Relaxed structures from a DFT study of Ge on Sb's site at the Ga core of the 90° Shockley partial in GaSb (F-43m)

They can include metastable forms and reference structures, such as a clean host or a free molecule. Learned potentials proposed many of the starting structures, and made any amorphous part.

The defect in the dipole's cell (Ga288GeSb287, charge +1), relaxed in r2SCAN:
576
Lattice="21.2393 -21.3152 0.0118 23.7565 21.3152 -0.032 0 0 17.3492" pbc="T T T"
Ga 19.485 -13.747 0.007
Sb 11.883 -11.1 0.014
Sb 19.444 -11.085 0.009
Sb 26.922 -11.077 0.001
Ga 21.953 -10.204 0.006
Sb 29.429 -7.567 0.003
Sb 21.983 -7.545 0.013
Ga 24.49 -6.656 0.008
Ga 31.919 -6.7 0.021
Ga 16.978 -6.64 0.011
Sb 17.091 -3.979 0.016
Sb 24.606 -3.996 0.012
Sb 31.966 -4.05 0.018
Ga 19.641 -3.106 0.017
Ga 27.116 -3.099 0.002
Sb 3.718 -0.471 0.014
Ga 22.487 0.453 0.012
Sb 22.843 3.098 0.012
Sb 38.354 3.062 -0.001
Sb 15.504 3.207 0.023
Ga 17.982 4.041 0.017
Ga 25.37 4.004 0.005
Ga 40.849 4.019 -0.019
Sb 33.098 6.6 0.019
Sb 18.06 6.677 0.016
Sb 25.495 6.661 0.002
Ga 28.018 7.539 0.002
Ga 35.629 7.519 -0.012
Ga 20.545 7.556 0.004
Sb 13.128 10.186 -0.011
Sb 20.57 10.204 0.005
Sb 28.06 10.202 -0.005
Ga 15.612 11.048 0.03
Ga 23.057 11.099 -0.008
Ga 30.578 11.084 0.005
Sb 23.017 13.755 -0.014
Sb 30.553 13.753 -0.018
Ga 18.056 14.574 -0.015
Ga 25.508 14.642 -0.022
Ga 20.405 18.182 -0.024
Sb 19.96 -0.457 0.051
Ga 33.073 3.907 0.067
Sb 15.585 13.684 0.07
Ga 34.468 -3.26 0.189
Ga 14.882 0.655 0.398
Sb 34.99 -0.681 0.692
Ga 12.605 0.626 1.481
Sb 37.629 -0.657 1.912
Sb 13.199 -3.824 2.038
Sb 11.907 3.163 2.009
Sb 28.194 -14.62 2.146
Ga 13.164 -6.521 2.109
Sb 31.101 -0.499 2.124
Ga 26.267 0.458 2.102
Ga 42.516 0.472 2.129
Sb 4.596 3.108 2.149
Ga 7.036 4.057 2.084
Ga 9.427 7.581 2.107
Sb 21.654 17.287 2.144
Ga 24.122 18.19 2.136
Sb 23.781 20.851 2.141
Sb 18.391 -18.193 2.17
Ga 20.88 -17.291 2.17
Sb 20.754 -14.64 2.171
Ga 15.658 -13.794 2.174
Ga 23.245 -13.752 2.166
Sb 15.651 -11.105 2.169
Sb 23.202 -11.098 2.17
Sb 30.633 -11.106 2.154
Ga 33.129 -10.284 2.164
Ga 10.623 -10.171 2.185
Ga 18.175 -10.205 2.181
Ga 25.691 -10.203 2.172
Sb 33.114 -7.659 2.169
Sb 25.715 -7.552 2.174
Sb 10.637 -7.473 2.166
Sb 18.209 -7.532 2.194
Ga 20.737 -6.657 2.184
Ga 28.209 -6.674 2.167
Sb 5.427 -4.01 2.173
Sb 20.857 -3.995 2.196
Sb 28.301 -4.018 2.169
Ga 38.005 -3.272 2.166
Ga 30.796 -3.157 2.19
Ga 7.945 -3.129 2.203
Ga 23.385 -3.096 2.178
Ga 15.829 -3.041 2.16
Sb 7.513 -0.469 2.163
Sb 23.714 -0.447 2.167
Ga 4.953 0.457 2.167
Sb 19.131 3.096 2.193
Sb 26.631 3.103 2.159
Ga 36.936 3.858 2.162
Ga 21.632 3.993 2.184
Ga 29.203 3.963 2.163
Ga 14.313 4.163 2.156
Sb 21.756 6.648 2.174
Sb 29.294 6.637 2.162
Sb 36.886 6.567 2.151
Sb 14.357 6.767 2.176
Ga 31.839 7.498 2.202
Ga 16.853 7.566 2.185
Ga 24.254 7.552 2.17
Sb 16.858 10.196 2.194
Sb 24.297 10.21 2.165
Sb 31.868 10.193 2.171
Ga 19.334 11.088 2.174
Ga 26.802 11.097 2.161
Sb 19.292 13.733 2.169
Sb 26.774 13.758 2.152
Ga 21.765 14.634 2.157
Ga 29.281 14.644 2.153
Ga 35.589 -6.813 2.279
Sb 16.306 -0.422 2.338
Ga 18.824 0.446 2.257
Sb 34.289 3.008 2.29
Sb 35.561 -4.183 2.378
Ga 33.548 0.443 2.609
Ge 12.458 -0.361 3.856
Ga 12.058 -2.803 4.229
Sb 41.231 -0.465 4.234
Ga 29.867 0.446 4.244
Ga 38.655 0.452 4.195
Ga 10.775 4.083 4.212
Sb 22.134 -18.203 4.337
Ga 24.605 -17.297 4.332
Sb 24.483 -14.651 4.336
Sb 16.972 -14.65 4.337
Ga 19.483 -13.759 4.337
Ga 26.96 -13.765 4.329
Sb 11.882 -11.111 4.347
Sb 19.447 -11.099 4.341
Sb 26.91 -11.121 4.335
Ga 29.392 -10.252 4.325
Ga 14.392 -10.157 4.326
Ga 21.955 -10.214 4.34
Sb 21.988 -7.556 4.344
Sb 29.382 -7.621 4.335
Sb 14.409 -7.462 4.302
Ga 31.882 -6.849 4.338
Ga 24.49 -6.659 4.341
Ga 9.384 -6.521 4.338
Sb 31.88 -4.233 4.334
Sb 24.606 -4.003 4.339
Sb 9.433 -3.81 4.323
Ga 4.117 -3.139 4.336
Ga 27.11 -3.109 4.333
Sb 3.76 -0.476 4.326
Sb 27.377 -0.455 4.309
Ga 1.248 0.46 4.316
Sb 15.413 3.074 4.3
Sb 22.861 3.1 4.345
Sb 38.322 3.096 4.314
Sb 8.261 3.281 4.302
Ga 25.388 4.002 4.33
Ga 40.845 4.007 4.299
Sb 10.663 6.718 4.269
Sb 25.511 6.665 4.331
Ga 20.52 7.525 4.341
Ga 35.629 7.504 4.33
Ga 13.135 7.604 4.343
Ga 28.035 7.554 4.326
Sb 13.118 10.225 4.346
Sb 20.559 10.179 4.337
Sb 28.085 10.226 4.324
Ga 23.045 11.086 4.334
Ga 30.609 11.13 4.33
Sb 23.01 13.744 4.327
Sb 30.617 13.819 4.315
Ga 18.055 14.596 4.347
Ga 25.5 14.632 4.319
Sb 25.385 17.289 4.308
Ga 20.412 18.199 4.308
Ga 16.955 -6.603 4.36
Sb 39.219 -4.072 4.36
Sb 17.031 -3.932 4.375
Ga 19.606 -3.087 4.36
Sb 19.963 -0.441 4.448
Ga 14.864 0.414 4.434
Ga 22.519 0.451 4.372
Ga 8.285 0.682 4.364
Sb 30.432 3.06 4.359
Ga 17.906 3.972 4.354
Sb 18.029 6.631 4.352
Sb 33.091 6.59 4.402
Ga 15.622 11.033 4.371
Sb 15.604 13.659 4.41
Ga 34.289 -3.288 4.543
Ga 33.055 3.894 4.465
Sb 33.798 -0.695 5.067
Ga 11.731 0.65 5.945
Sb 31.147 -0.671 6.264
Sb 13.2 -3.846 6.444
Sb 37.665 -0.505 6.427
Ga 42.493 0.459 6.408
Sb 11.887 3.234 6.435
Sb 23.804 20.865 6.446
Sb 18.366 -18.202 6.504
Ga 20.863 -17.304 6.504
Sb 20.742 -14.649 6.51
Sb 28.201 -14.609 6.511
Ga 23.236 -13.765 6.509
Ga 15.704 -13.74 6.504
Sb 15.674 -11.07 6.49
Sb 23.191 -11.11 6.512
Sb 30.638 -11.102 6.491
Ga 10.623 -10.175 6.514
Ga 18.196 -10.195 6.507
Ga 25.681 -10.22 6.503
Ga 33.123 -10.246 6.528
Sb 25.697 -7.572 6.51
Sb 33.111 -7.622 6.535
Sb 10.635 -7.478 6.508
Sb 18.229 -7.534 6.507
Ga 20.752 -6.657 6.511
Ga 28.19 -6.711 6.505
Ga 13.164 -6.542 6.482
Sb 28.251 -4.068 6.509
Sb 5.44 -4.01 6.495
Sb 20.873 -4 6.509
Ga 30.74 -3.272 6.482
Ga 37.964 -3.169 6.507
Ga 7.959 -3.126 6.462
Ga 23.4 -3.102 6.509
Sb 23.741 -0.454 6.525
Ga 4.945 0.464 6.48
Ga 26.25 0.475 6.499
Sb 4.612 3.115 6.484
Sb 19.117 3.089 6.523
Sb 26.613 3.118 6.509
Ga 21.63 3.986 6.508
Ga 29.164 4.001 6.498
Ga 37.042 3.989 6.521
Ga 7.05 4.071 6.522
Ga 14.382 4.075 6.486
Sb 21.756 6.647 6.509
Sb 14.355 6.705 6.501
Sb 29.279 6.665 6.505
Sb 36.952 6.656 6.496
Ga 24.259 7.544 6.5
Ga 31.816 7.538 6.538
Ga 9.439 7.578 6.452
Ga 16.844 7.551 6.522
Sb 16.854 10.186 6.54
Sb 24.302 10.205 6.499
Sb 31.86 10.219 6.509
Ga 19.337 11.068 6.506
Ga 26.808 11.092 6.494
Sb 19.305 13.711 6.501
Sb 26.78 13.756 6.485
Ga 21.768 14.645 6.493
Ga 29.288 14.641 6.48
Sb 21.66 17.302 6.482
Ga 24.132 18.204 6.477
Ga 35.598 -6.801 6.583
Sb 35.568 -4.171 6.649
Ga 15.79 -2.995 6.567
Sb 7.486 -0.467 6.566
Ga 18.626 0.454 6.592
Sb 34.521 3.062 6.634
Sb 16.002 -0.33 6.733
Ga 35.238 0.49 6.942
Sb 11.146 -0.442 8.318
Ga 30.129 0.448 8.547
Ga 38.904 0.437 8.545
Sb 14.44 -7.509 8.632
Ga 11.75 -3.062 8.56
Sb 27.542 -0.458 8.602
Sb 41.388 -0.467 8.612
Sb 30.469 3.089 8.638
Ga 10.711 4.123 8.626
Sb 10.663 6.742 8.627
Sb 25.421 17.317 8.643
Sb 22.133 -18.206 8.669
Ga 24.608 -17.308 8.672
Sb 24.495 -14.653 8.672
Sb 16.975 -14.635 8.678
Ga 19.485 -13.747 8.682
Ga 26.96 -13.72 8.673
Sb 11.882 -11.099 8.688
Sb 19.444 -11.085 8.683
Sb 26.925 -11.079 8.672
Ga 14.404 -10.189 8.662
Ga 21.954 -10.204 8.68
Ga 29.415 -10.207 8.659
Sb 29.427 -7.563 8.674
Sb 21.983 -7.545 8.686
Ga 24.491 -6.656 8.681
Ga 31.918 -6.7 8.696
Ga 9.312 -6.637 8.682
Ga 16.98 -6.642 8.676
Sb 39.21 -4.098 8.652
Sb 9.232 -3.97 8.68
Sb 17.099 -3.981 8.671
Sb 24.605 -3.996 8.684
Sb 31.965 -4.05 8.693
Ga 4.164 -3.107 8.676
Ga 19.649 -3.105 8.682
Ga 27.116 -3.099 8.674
Sb 19.985 -0.457 8.68
Sb 3.843 -0.442 8.707
Ga 1.274 0.455 8.663
Ga 8.677 0.496 8.727
Ga 22.505 0.456 8.664
Sb 8.294 3.144 8.658
Sb 22.849 3.102 8.681
Sb 38.354 3.064 8.673
Sb 15.534 3.244 8.703
Ga 33.072 3.907 8.742
Ga 25.375 4.008 8.676
Ga 40.85 4.021 8.655
Ga 18.011 4.062 8.698
Sb 33.097 6.6 8.694
Sb 18.075 6.695 8.693
Sb 25.499 6.665 8.676
Ga 28.021 7.544 8.676
Ga 35.628 7.521 8.663
Ga 13.149 7.577 8.67
Ga 20.559 7.57 8.681
Sb 13.131 10.199 8.669
Sb 20.581 10.216 8.68
Sb 28.064 10.208 8.67
Ga 15.617 11.056 8.709
Ga 23.067 11.111 8.668
Ga 30.582 11.09 8.681
Sb 15.587 13.69 8.746
Sb 23.03 13.768 8.661
Sb 30.561 13.761 8.662
Ga 18.059 14.578 8.661
Ga 25.523 14.657 8.656
Ga 20.406 18.184 8.651
Ga 34.466 -3.261 8.864
Ga 14.967 0.682 9.05
Sb 34.984 -0.681 9.368
Ga 12.71 0.674 10.114
Sb 37.625 -0.655 10.585
Sb 13.245 -3.875 10.695
Sb 11.896 3.161 10.744
Sb 18.396 -18.19 10.84
Ga 20.886 -17.291 10.842
Sb 20.756 -14.639 10.843
Sb 28.198 -14.615 10.824
Ga 15.657 -13.792 10.848
Ga 23.248 -13.754 10.84
Sb 15.65 -11.103 10.841
Sb 23.203 -11.099 10.843
Sb 30.63 -11.086 10.827
Ga 33.13 -10.277 10.845
Ga 25.692 -10.203 10.845
Sb 33.115 -7.654 10.846
Sb 25.714 -7.552 10.848
Sb 10.64 -7.474 10.848
Ga 28.208 -6.673 10.841
Ga 13.18 -6.563 10.775
Sb 28.299 -4.017 10.843
Ga 38.004 -3.269 10.84
Ga 23.386 -3.095 10.85
Ga 15.871 -3.048 10.829
Sb 31.096 -0.499 10.8
Sb 23.711 -0.445 10.834
Ga 26.265 0.458 10.774
Ga 42.532 0.475 10.788
Sb 4.604 3.1 10.829
Sb 26.631 3.103 10.833
Ga 36.935 3.859 10.836
Ga 29.203 3.963 10.837
Ga 7.033 4.064 10.801
Ga 14.306 4.16 10.834
Sb 29.294 6.638 10.836
Sb 36.886 6.568 10.824
Sb 21.768 6.658 10.85
Ga 9.421 7.606 10.787
Ga 24.265 7.562 10.845
Sb 24.307 10.221 10.84
Sb 31.869 10.194 10.848
Ga 19.338 11.092 10.849
Ga 26.812 11.114 10.836
Sb 19.296 13.738 10.844
Sb 26.792 13.778 10.828
Ga 21.77 14.639 10.831
Ga 29.301 14.677 10.832
Sb 21.66 17.292 10.816
Ga 24.129 18.196 10.807
Sb 23.805 20.858 10.79
Ga 10.624 -10.172 10.862
Ga 18.175 -10.204 10.853
Sb 18.208 -7.531 10.863
Ga 20.737 -6.655 10.856
Sb 5.466 -3.971 10.856
Sb 20.858 -3.992 10.866
Ga 30.793 -3.156 10.865
Ga 7.976 -3.029 10.883
Sb 16.425 -0.433 10.947
Ga 18.913 0.448 10.898
Ga 5.114 0.462 10.885
Sb 19.157 3.104 10.867
Ga 21.651 4.002 10.857
Sb 14.363 6.768 10.861
Ga 31.839 7.499 10.877
Ga 16.859 7.569 10.861
Sb 16.861 10.2 10.871
Ga 35.59 -6.81 10.955
Sb 7.712 -0.357 11.034
Sb 34.287 3.007 10.964
Sb 35.56 -4.181 11.053
Ga 33.544 0.443 11.285
Sb 12.699 -0.395 12.602
Ga 12.084 -2.989 12.909
Sb 41.237 -0.463 12.893
Ga 29.86 0.445 12.921
Ga 38.659 0.454 12.863
Ga 10.676 4.128 12.921
Sb 10.663 6.751 12.937
Sb 22.132 -18.202 13.01
Ga 24.605 -17.3 13.01
Sb 24.485 -14.653 13.009
Sb 16.972 -14.646 13.01
Ga 19.484 -13.757 13.01
Ga 26.96 -13.761 13.006
Sb 11.884 -11.113 13.023
Sb 19.447 -11.096 13.015
Sb 26.908 -11.118 13.01
Ga 14.395 -10.163 13.004
Ga 21.955 -10.212 13.013
Ga 29.388 -10.246 13.002
Sb 21.985 -7.553 13.019
Sb 29.381 -7.616 13.011
Sb 14.413 -7.47 12.984
Ga 31.881 -6.846 13.014
Ga 24.488 -6.657 13.015
Ga 16.958 -6.608 13.034
Ga 9.389 -6.511 13.021
Sb 31.879 -4.231 13.009
Sb 39.22 -4.07 13.032
Sb 24.602 -4.001 13.015
Sb 9.417 -3.798 13.016
Ga 4.116 -3.12 13.007
Ga 19.619 -3.086 13.036
Ga 27.107 -3.109 13.009
Sb 3.765 -0.46 12.975
Sb 27.368 -0.455 12.987
Ga 1.256 0.462 12.971
Ga 22.531 0.452 13.05
Sb 15.446 3.098 12.974
Sb 22.867 3.102 13.022
Sb 30.43 3.059 13.034
Sb 38.324 3.097 12.986
Sb 8.217 3.229 12.99
Ga 17.93 3.986 13.026
Ga 25.393 4.003 13.007
Ga 40.847 4.009 12.971
Sb 18.041 6.64 13.027
Sb 25.515 6.667 13.006
Ga 20.529 7.533 13.016
Ga 35.629 7.502 13.005
Ga 13.137 7.609 13.025
Ga 28.038 7.556 13.001
Sb 13.124 10.23 13.024
Sb 20.563 10.184 13.011
Sb 28.088 10.23 12.999
Ga 15.625 11.037 13.048
Ga 23.048 11.091 13.009
Ga 30.611 11.135 13.006
Sb 23.013 13.747 13
Sb 30.622 13.825 12.993
Ga 18.057 14.598 13.021
Ga 25.503 14.638 12.992
Sb 25.388 17.295 12.979
Ga 20.413 18.201 12.979
Sb 17.046 -3.936 13.054
Sb 19.981 -0.44 13.125
Ga 15.18 0.424 13.106
Ga 33.054 3.893 13.14
Sb 33.091 6.588 13.077
Sb 15.606 13.663 13.085
Ga 34.288 -3.287 13.219
Ga 8.824 0.664 13.321
Sb 33.796 -0.694 13.743
Ga 11.086 0.657 14.391
Sb 31.145 -0.67 14.939
Sb 37.672 -0.503 15.098
Ga 42.485 0.458 15.072
Sb 11.829 3.146 15.056
Ga 9.43 7.584 15.122
Ga 24.124 18.201 15.145
Sb 23.789 20.863 15.097
Sb 18.363 -18.203 15.177
Ga 20.859 -17.303 15.177
Sb 20.74 -14.648 15.183
Sb 28.192 -14.609 15.188
Ga 23.235 -13.763 15.179
Ga 15.706 -13.739 15.181
Sb 15.674 -11.067 15.172
Sb 23.19 -11.108 15.185
Sb 30.634 -11.097 15.167
Ga 10.623 -10.179 15.19
Ga 18.196 -10.193 15.184
Ga 25.68 -10.219 15.178
Ga 33.121 -10.246 15.203
Sb 25.696 -7.57 15.186
Sb 33.111 -7.622 15.21
Sb 10.636 -7.483 15.185
Sb 18.227 -7.531 15.187
Ga 20.751 -6.655 15.189
Ga 28.189 -6.711 15.184
Ga 13.168 -6.558 15.172
Sb 28.25 -4.068 15.185
Sb 5.426 -4.016 15.164
Sb 20.871 -3.997 15.193
Sb 13.214 -3.867 15.167
Ga 30.739 -3.271 15.158
Ga 37.965 -3.168 15.181
Ga 7.919 -3.066 15.155
Ga 23.398 -3.101 15.188
Ga 15.807 -3.006 15.245
Sb 23.729 -0.452 15.215
Sb 7.327 -0.448 15.196
Ga 4.853 0.456 15.182
Ga 26.242 0.475 15.182
Sb 4.596 3.115 15.166
Sb 19.121 3.088 15.2
Sb 26.611 3.116 15.187
Ga 14.316 4.005 15.157
Ga 21.632 3.984 15.186
Ga 29.163 4 15.174
Ga 37.044 3.988 15.195
Ga 7.038 4.075 15.174
Sb 21.755 6.645 15.184
Sb 14.336 6.654 15.169
Sb 29.278 6.663 15.18
Sb 36.954 6.655 15.171
Ga 16.822 7.526 15.195
Ga 24.258 7.541 15.175
Ga 31.816 7.537 15.212
Sb 16.845 10.167 15.213
Sb 24.299 10.201 15.173
Sb 31.86 10.217 15.183
Ga 19.328 11.057 15.18
Ga 26.804 11.088 15.168
Sb 19.299 13.702 15.174
Sb 26.773 13.75 15.159
Ga 21.762 14.639 15.166
Ga 29.278 14.639 15.154
Sb 21.654 17.297 15.154
Ga 35.598 -6.8 15.258
Sb 35.569 -4.17 15.323
Ga 18.66 0.449 15.286
Sb 34.523 3.061 15.307
Sb 16.056 -0.349 15.465
Ga 35.243 0.49 15.615
Sb 11.086 -0.399 16.906
Ga 11.713 -3.002 17.236
Ga 30.129 0.449 17.222
Ga 38.908 0.435 17.22
Ga 10.689 4.097 17.232
Sb 22.12 -18.205 17.347
Ga 24.593 -17.301 17.338
Sb 24.488 -14.648 17.348
Ga 26.954 -13.717 17.342
Ga 14.402 -10.184 17.346
Ga 29.415 -10.212 17.338
Sb 14.437 -7.502 17.328
Ga 9.303 -6.639 17.35
Sb 39.209 -4.101 17.326
Sb 9.218 -3.975 17.334
Ga 4.135 -3.126 17.34
Sb 27.542 -0.458 17.279
Sb 41.393 -0.467 17.286
Ga 1.192 0.45 17.343
Ga 8.601 0.444 17.302
Sb 8.274 3.111 17.305
Sb 30.47 3.089 17.313
Sb 10.653 6.719 17.287
Ga 13.138 7.56 17.329
Sb 25.397 17.3 17.316
Sb 16.976 -14.637 17.354
